Simulation summary

Sb9Te (space group R-3m, #166) by r2SCAN+D4 → atomic volume 31.2 A^3/atom
Sm23Mg4Pt7 (space group P63mc, #186) by DFT-r2SCAN → atomic volume 28.7 A^3/atom